Ti2TaRuAl4 [Pmm2, orthorhombic], Sc_{Ta} defect, on 1 of 4 sublattice sites by r2SCAN → average DOS within approximately ±0.4 eV of the Fermi level 0.646 states/eV per atom
Mn2AuC [R-3m, rhombohedral], (11-20) surface plane, 7.2 Å thick film by HSE03 (remark: doubtful: it includes the strain energy of another functional's geometry) → surface energy per unit area 1.59 J m-2
ZrAgZnSn [Pmmm], Ge substituting for Sn, 1 in 8 by PET-MAD-S 1.6 (machine-learned potential) → substitution energy E_sub -0.15 eV
Sc5ZrP6 [C2/m, monoclinic], Zr_{Sc}^{0} defect (site 2 of 3), 36-atom simulation cell, with respect to the elemental phases by HSE06 (remark: doubtful: it includes the strain energy of another functional's geometry) → energy of formation 0.26 eV
Mg2SiO4 [P-3m1, trigonal], Ru_{Mg} defect (site 1 of 2), on 1 of 8 sublattice sites by MACE-MPA-0 (machine-learned potential) → substitution energy E_sub 6.56 eV
MnB2TiO6 [R-3, rhombohedral], Al_{B} defect, doped with 12.5% aluminum by r2SCAN → net magnetic moment of the simulation cell (spin only) 20 μB, largest single-site spin moment (m_max) 4.368 μB
Sc2ZrPd3 [P4/mmm, tetragonal], (110) surface plane, 9.1 Å thick film by PBEsol → work function 3.71 eV
SnSiGe2 [P-3m1, trigonal], (10-10) surface plane, 3.6 Å slab, dangling bonds saturated with H by r2SCAN → film thickness t between the outermost non-hydrogen atom centers 2.390 Å, minimum pair distance r_min (H atoms omitted) 2.330 Å